Simulation summary

Crystal  Space group  System  Theory  Remark  Surface energy [J/m2]
Ba2Ti3Se8(110) surface  C2/m  19.8 Å film  MACE-MPA-0 (machine-learned potential)  -  0.16
HfTiNi2(010) surface  P21/m  5.9 Å film  MACE-MPA-0 (machine-learned potential)  -  1.85
Mg3PdGa2Al3(10-10) surface  P-62m  11.9 Å film  PET-OMat-S (machine-learned potential)  -  0.82
KCuH2(110) surface  C2/m  8.3 Å film  DFT (LDA)  doubtful: it includes the strain energy of another functional's geometry  0.69
SrCaTi2O6(100) surface  I-42m  8.1 Å film  MACE-MPA-0 (machine-learned potential)  -  0.93
SrHSBr(11-20) surface  P63mc  7.0 Å film  PET-OMAD-S (machine-learned potential)  -  0.33
Ag2GaBS4  I-4  (100) surface, 5.5 Å film  HISS  doubtful: it includes the strain energy of another functional's geometry  0.53
InSn(110) surface  I41/amd  8.6 Å film  rVV10  doubtful: it includes the strain energy of another functional's geometry  0.58
Hf2As(10-10) surface  P-62m  6.2 Å film  PET-OMAD-S (machine-learned potential)  -  1.58
NaCaP(110) surface  F-43m  9.5 Å film  DFT-r2SCAN  -  0.67
VPt4(100) surface  I4/m  9.2 Å film  DFT-PBEsol  -  2.66
BaTiRhP2  I-4m2  (100) surface, 7.9 Å film  DFT-PBEsol  -  1.43
strontium pyrophosphate(110) surface  C2/m  11.4 Å film  vdW-DF-C09  doubtful: it includes the strain energy of another functional's geometry  0.65
UPtSn(10-10) surface  P-62m  19.0 Å film  DFT-PBEsol  -  1.38
Cs2VF4(100) surface  I4/mmm  6.3 Å film  PET-OMat-S (machine-learned potential)  not the ground state  0.35
Zr2NbSi2(100) surface  P4/mbm  10.3 Å film  DFT-PBEsol  -  2.73
LaCo2AsN(100) surface  Cmcm  7.5 Å film  r2SCAN+rVV10  -  1.78
Pd8Au2Te(110) surface  C2/m  3.9 Å film  PET-MAD-S 1.6 (machine-learned potential)  -  1.47
Sr4SbBr5(010) surface  C2/m  4.6 Å film  DFT-r2SCAN  -  0.38
NiSiP2(11-20) surface  P3m1  5.2 Å film  DFT-HSE06  doubtful: it includes the strain energy of another functional's geometry  0.89
Sc3Au2Cu(110) surface  P4/mmm  9.4 Å film  r2SCAN+rVV10+SOC  doubtful: it includes the strain energy of another functional's geometry  1.48
ScFeIrRh  F-43m  (110) surface, 8.7 Å film  BEEF-vdW  doubtful: it includes the strain energy of another functional's geometry  1.65
LiLuS2(101) surface  I41/amd  9.5 Å film  HISS+SOC  doubtful: it includes the strain energy of another functional's geometry  0.55
MgCdTe2  Cm  (010) surface, 11.4 Å film  DFT-HSE06  -  0.29